amorphous InGaZnO4 (cooled at 3 K/ps), O atom (neighbours Ga at 1.86 Å (which has 4 O), Ga at 1.88 Å (4 O), Ga at 1.88 Å (4 O)), defect-free, quenched sample 3, 1 eV broadening, energy scale calibrated to ZnO's measured peak by LAK with a full core hole on r2SCAN geometries (remark: such values missed their lab check; a learned potential made the glass) => rising-edge energy at 0.25 Mb in the O K-edge absorption spectrum 533.47 eV, O K-edge absorption centroid position in the 528–548 eV window 538.72 eV, O K-edge NEXAFS peak position (1st of 2) 535.4 eV, absorption peak position E_peak at the O K edge (peak 2 of 2) 537.5 eV